{"formula": "N vacancy near the interface of SiO2 on Si3N4 (model 2)", "case": "4.9 Å from interface 2 in a-Si3N4, coordinated by 3 Si", "xc": "HSE06 hybrid DFT", "remark": "one site in one model; a metastable level; the glass itself may hold the carrier; the carrier is trapped on other atoms nearby; its rebonding leaves an atom further out short of a bond; this method missed its lab check", "(+2/+1) charge transition level above the VBM of amorphous Si3N4 [eV]": 0.92, "EC − Et (+2/+1, a-Si3N4) [eV]": 3.52, "(+2/+1) charge transition level above the VBM of amorphous SiO2 [eV]": 3.53, "EC − Et (+2/+1, a-SiO2) [eV]": 3.94}